According to MACE-MPA-0 (machine-learned potential), a neutral vacant tellurium site (next to 3 Ga) in CuGa₅Te₈ in P4̄2m (28 atoms per supercell, pure elements as reference) has a formation energy E_f of 2.13 eV.

At the DFT-r2SCAN level, a neutral vacant copper site (site 2 of 2) in MgAgCu₂ in I4̄m2 (32 atoms per supercell, pure elements as reference) shows a formation energy E_f of 0.58 eV.

According to DFT-HSE06, a neutral zirconium antisite on the copper site in Zr₄CuP in P4/mcc (24 atoms per supercell, pure elements as reference) (remark: doubtful: it includes the strain energy of another functional's geometry) has a formation energy E_f of 1.04 eV.

At the DFT-PBEsol level, a neutral H interstitial in Ir2RhGa4 in I4/mmm (28-atom cell, from the pure elements) shows a formation energy E_f of 0.36 eV.

At the DFT-r2SCAN level, a neutral vacant barium site in BaAgI₃ in C2/m (30 atoms per supercell, pure elements as reference) (remark: doubtful: it includes the strain energy of another functional's geometry) shows a formation energy E_f of 7.10 eV.

According to PET-OMat-S (machine-learned potential), a neutral H interstitial in Hf4Nb2Al3C3 in C2/c (24-atom cell, from the pure elements) has a formation energy E_f of -0.40 eV.

According to MS-B86bl, a neutral vacant oxygen site (next to 1 Sc and 1 Zr) in Ba₃ScZr₂O₉ in P3̄m1 (30 atoms per supercell, pure elements as reference) (remark: doubtful: it includes the strain energy of another functional's geometry) has a formation energy E_f of -0.03 eV.

At the SCAN level, a neutral P-on-Al antisite (next to 4 P) in GaAl5P3Sb3 in Pmm2 (24-atom cell, from the pure elements) (remark: doubtful: it includes the strain energy of another functional's geometry) shows a formation energy E_f of 3.22 eV.